First-principles data

Compound & Space group & Case & Method & Remark & Result & measured \\
\hline
h-yttrium manganate & P6$_3$cm & - & r2SCAN+U & the magnetic order is undecided & site magnetic moment (max.) 3.27 Bohr magnetons; magnetisation μ$_{0M}$ 0.25 T; lowest energy among non-FM spin configurations, referenced to FM -15 meV per magnetic atom & ordered moment 3.3 μB (hexagonal, for Mn, 10 K, neutron powder diffraction); YMnO3 (hexagonal, P63cm): saturation moment per atom 0.04 μB (in a saturating field, average per Mn over oxygen-deficient strained film on Al2O3 with coexisting ferromagnetic and antiferromagnetic regions, SQUID magnetometry) \\
W$_{12}$O$_{35}$S & P4mm & - & HSE06 & - & computed band gap in the presence of spin-orbit coupling 1.60 eV; density 6.55 g/cm3; energy relative to competing phases 45 meV atom⁻¹ & - \\
triclinic YBiSc2(BO3)4 & P-1, No. 2 & - & r²SCAN & - & net magnetization 0.0 Bohr magnetons per atom & - \\
Hf$_3$SiB$_4$ & P-6m2 & - & r²SCAN & - & volume 12 A^3/atom & - \\
Ca$_2$Pt(011) surface & Pnma & - & r²SCAN & - & specific surface energy 0.7 J/m2 & - \\
Mg$_3$Ni$_2$Al(111) surface & Fd-3m & - & RPBE & - & ΔE_Cl (RPBE) -2.13 eV; OH adsorption energy using the revised PBE functional of Hammer, Hansen and Nørskov -1.58 eV; RPBE adsorption energy of Cl relative to that of OH -0.55 eV & - \\
D022-TiGa$_3$(112) surface & - & - & r²SCAN & - & work function 4.1 eV & - \\
La$_3$Pd$_4$Zn$_7$ & C2/m & - & r²SCAN & - & density 8.06 g/cm3; energy relative to competing phases 19 meV atom⁻¹; cohesive energy per atom 3.36 eV atom⁻¹; D(E$_F$) 0.52 per eV per atom & - \\
LiB$_6$C & Amm2 & - & r2SCAN+rVV10 & - & shear modulus G 176 GPa; Young's modulus 406 GPa & - \\
Co$_2$AlGe$_2$ & P-3m1 & - & r²SCAN & - & shear modulus G 74 GPa; Young's modulus 192 GPa & - \\
CaPt$_8$ & I4/mmm & neutral Pt vacancy (VPt), at the Pt-rich extreme & r²SCAN & - & formation enthalpy 0.4 eV & - \\
AgAlTe2 & I-42d & - & derived from a search for surface states (r2SCAN+rVV10) & may differ on a face or cut of like energy & surface-to-bulk band gap ratio (semilocal DFT) 98 % & - \\
Cu3As & P63cm & - & r²SCAN & - & shear modulus G 22 GPa; Young's modulus 63 GPa & - \\
RbHf$_2$N$_3$ & I4/mmm & neutral N vacancy (VN) & r²SCAN & - & M$_{tot}$(with vacancy) − M$_{tot}$(pristine) 0.00 Bohr magnetons & - \\
CuSc$_4$Nb$_5$O$_{20}$(010) surface & P2/c & on: anion & r²SCAN & - & adsorption energy of atomic hydrogen on a surface anion -2.38 eV & - \\
ScWC$_2$ & Pnma & - & r²SCAN & - & H adsorption energy (r2SCAN) -0.70 eV & - \\
InGaF4 & P21/c & - & r²SCAN & - & electronic contribution to the dielectric constant from r2SCAN 3.40 & - \\
Pd$_4$Si & Cmmm & - & r²SCAN & - & ΔE$_f$ -0.5 eV atom⁻¹ & - \\
Co$_5$AlB$_4$ & Pmmm & - & r²SCAN & the magnetic order is undecided & net magnetization 0.0 Bohr magnetons per atom & - \\
Hg$_3$Zn$_2$Be$_5$Te$_{10}$ & I-4 & - & r²SCAN & - & bulk modulus K 51 GPa & - \\
Mn$_2$AsTe & I-42d & - & r²SCAN & - & site magnetic moment (max.) 4.16 Bohr magnetons; magnetisation μ$_{0M}$ 0.96 T; absolute value of the spin polarization at E$_F$ 100 %; lowest energy among non-FM spin configurations, referenced to FM 28 meV per magnetic atom & - \\
Ra$_9$Hg$_2$Se$_9$ & I4/mmm & - & r2SCAN+rVV10 & - & ΔE$_f$ -2.0 eV atom⁻¹ & - \\
Zn$_3$WO$_6$ & Pa-3 & - & r²SCAN & - & bulk modulus K 122 GPa & - \\
Sc$_2$TeS$_2$ & Immm & - & HSEsol & - & computed electronic band gap 1.5 eV & - \\
Mg$_3$Cr$_2$F$_{12}$(110) surface & P-42$_1$m & - & the study of adsorption in HSE06+D4 (starting from r2SCAN's structures) & - & adsorption energy E$_{ads}$ of CO calculated using HSE06 with the D4 dispersion correction -1.18 eV & - \\
ScZr$_3$C$_4$ & Pm-3m & - & r²SCAN & - & shear modulus G 146 GPa; Young's modulus 357 GPa & - \\
Ru$_2$AlAs & P2$_1$ & - & r²SCAN & - & bulk modulus K 188 GPa & - \\
Pd$_4$GaAl$_4$ & R-3m & - & PBEsol & - & bulk modulus K 149 GPa & - \\
H$_2$Si$_2$C$_2$O & P-3m1 & - & HSE06 & - & computed electronic band gap 4.8 eV & - \\
calcium magnesium silicide & Pnma & - & r²SCAN & - & ΔE$_f$ -0.5 eV atom⁻¹ & - \\
BaRuO3 & Pmn21 & - & r2SCANh & - & computed electronic band gap 1.3 eV & - \\
Ba3Sr4Ge13 & P3 & - & r²SCAN & - & ΔE$_f$ -0.6 eV atom⁻¹ & - \\